When WAl3O6 [R32, no. 155] is calculated with r²SCAN, the density is 6.50 g/cm³, the energy above competing phases is 226 meV/atom and the cohesive energy is 6.31 eV/atom.
When TiMgLaN3 [Cmcm, no. 63] is calculated with r²SCAN, the density is 5.48 g/cm³, the energy above competing phases is 364 meV/atom and the cohesive energy is 5.30 eV/atom.
When IrSiO4 [P21, no. 4] is calculated with r²SCAN, the density is 7.00 g/cm³, the energy above competing phases is 83 meV/atom, the cohesive energy is 5.76 eV/atom and the states at Fermi level is 0.26 per eV per atom.
We ran r²SCAN on PtFeSi2 [P21/c, no. 14] and found that its density is 9.59 g/cm³, its cohesive energy is 5.38 eV/atom and its states at Fermi level is 0.073 per eV per atom.